gaseous WOF, name: fluorooxotungsten by ωB97M-V//ωB97X-D3(BJ) (remark: a ground state's spin is unsure) -> contribution of tungsten 6s atomic orbitals to the molecular orbital holding the excess electron in the relaxed anion 72 %, contribution of tungsten 5d atomic orbitals to the molecular orbital holding the excess electron in the relaxed anion 23 %, √⟨r²⟩ of the excess-electron orbital at the anion's equilibrium structure 2.0 Å